DFT results

zinc blende GaAs, V_Ga–V_As pair, charge +1, spin 1/2, about Cs symmetry, nucleus: As with 4 Ga at 2.45 to 2.47 Å, 4.06 Å from the atom with the most spin by HSE06 hybrid DFT (remark: sensitive to the k-mesh; the isotropic part lacks core polarization; in a test radical the isotropic part was over 25% off the all-electron value) => ⁷⁵As principal hyperfine coupling constant of smallest magnitude -1.26 MHz, arsenic-75 hyperfine tensor eigenvalue with the middle absolute value -1.76 MHz, arsenic-75 hyperfine tensor eigenvalue with the largest absolute value 48.8 MHz
strained Si₀.₅Ge₀.₅(001)-(2×1):H, lattice-matched in plane to Si (−2.0%), with the reaction site excluded from the H coverage, reaction Si2H6(g) → SiH3* + SiH3* (dissociative adsorption) at the two atoms of one dimer (bare Ge and bare Ge), 2.36 nm² cell by HSE06-D3(BJ)//r2SCAN+rVV10 with a ωB97M-V cluster correction (remark: r2SCAN+rVV10 missed its lab check on barriers; one random arrangement of the alloy) => E_a (relative to the adsorbed state) 0.44 eV, transition-state energy relative to the separated reactants -0.14 eV, backward reaction barrier 2.18 eV, effective energy barrier (largest climb from any state to any later state on the path) 0.44 eV
tetragonal LaSi₂ (I4₁/amd, tetragonal), vacancy-mediated Si self-diffusion jump, 2.34 Å jump with fractional vector 0, 0, -0.17 by RPBE (remark: not checked against measurements) => migration barrier 0.45 eV
F-terminated bixbyite Y₂O₃(111) (3.1 F nm⁻²), reaction Y* + 3 F* + 3 Hacac(g) → Y vacancy + Y(acac)3(g) + 3 HF(g) at a top Y atom (originally bonded to 3 O and 3 F), 1.94 nm² cell by ωB97M-V//r2SCAN+rVV10 (remark: r2SCAN+rVV10 missed its lab check on which materials etch) => overall energy of reaction per atom etched 7.38 eV
Si vacancy with added H near the interface of SiO2 on the polar faces of 4H-SiC, 3.2 Å into the 4H-SiC from interface 1, the Si face, (0001), of 4H-SiC against SiO2 by r2SCAN meta-GGA (remark: one site in one model; a metastable level in HSE06; a broken-symmetry spin state; the same calculation in HSE06 missed its lab check) => 0/-1 trap level above the valence band edge of 4H-SiC 0.97 eV
gas-phase ion-pair dissociation e⁻ + SO₂Cl₂ → SO₂Cl⁺ + Cl⁻ + e⁻ by CCSD(T)//ωB97X-D3(BJ) (remark: not checked against measurements) => 0 K thermochemical threshold energy 8.87 eV
bare wurtzite ZnO(10-10), ordered monolayer of the thiol C18H38S (R-SH → RS* + H*, R = octadecyl, H* on a surface anion), 4.47 molecules per nm², 3 per cell by rev-vdW-DF2 (remark: this kind of calculation missed its lab check; such tilts were far too large) => average cant angle of the tails, measured from the surface normal 39.7 °
aqueous cleavage of the Sn-O bond of Sn(OH)3-OZn(OH)(H2O)2 (a cluster model of an oxide of In, Ga, Zn or Sn, such as IGZO or ITO) by HCl, 3 further explicit waters, etchant at 1 mol/L, its parts already together, an alternative to the lowest path found, a path on which the metal first binds the new group by ωB97M-V/C-PCM//B3LYP-D4 (remark: this method missed its lab check; the metal has fewer neighbors than in many solids, so may react far more easily than its film; the metal may hold too few waters; ωB97M-V's barriers on metals are below measured ones; forms with a further bridge, which can be much lower, were left out) => ΔG‡ at 25 °C (maximum rise in G from the reactants or any prior minimum) 70.2 kJ mol⁻¹
amorphous InGaZnO₄ cooled from the melt at 270 K/ps, O atom (bonded to 2 In, 1 Ga and 1 Zn; to 1 In, 1 Ga and 1 Zn without the defect; 3.55 Å from the defect) at an O vacancy holding one H (charge +1; as H on metal; the missing O was bonded to 2 In and 2 Zn; nearest metals In at 1.9 Å, In at 2.4 Å, Zn at 2.8 Å, Zn at 2.8 Å and Zn at 3.0 Å) by HSE06 on r2SCAN geometries (remark: such values missed their lab check; a learned potential made the glass) => ¹⁷O quadrupolar coupling constant C_Q 2.11 MHz
cubic PtAl (P2₁3, cubic), freestanding 1.46-nm-thick (100)-oriented thin film, 12 atomic layers, both faces Al/Pt-terminated and cut 0.92 Å above the next Al/Pt layer, 300 K, current along the more conductive in-plane <100> axis by RPBE on rescaled r2SCAN geometries (remark: not checked against measurements) => ballistic conductance per width G/W at -0.2 eV relative to the Fermi level 5.19 G₀/nm, ballistic conductance per width G/W at -0.1 eV relative to the Fermi level 5.62 G₀/nm, ballistic conductance per width G/W at +0.1 eV relative to the Fermi level 5.62 G₀/nm, ballistic conductance per width G/W at +0.2 eV relative to the Fermi level 6.45 G₀/nm
*SiF₂ → *SiF + *F on NiSi₂(111) (Si-terminated) by optB88-vdW//rev-vdW-DF2 (remark: the same calculation in rev-vdW-DF2 missed its lab check) => E_a from the adsorbed reactant 0.66 eV, transition-state energy referenced to the vapour-phase reactant -0.79 eV
fluorinated ZrO₂(001) (monoclinic), 7.5 bridging F nm⁻², after adsorption of 0.9 HF nm⁻², removal of one surface atom as ZrF4(g), 1.07 nm² cell by rev-vdW-DF2//r2SCAN+rVV10 (remark: not checked against measurements; an upper bound) => lowest-energy removal cost among the sites examined, any ligands taken off the surface 4.34 eV